trigonal W3SnSSe7 (P3m1); PBE+D3(BJ); density of states within about 0.4 eV of the Fermi energy 0.172 states/eV per atom
monoclinic ordered Mo0.5W0.5S2 (P2_1/c), at 5 GPa; DFT (PBE); volume 16.8 Å³ per atom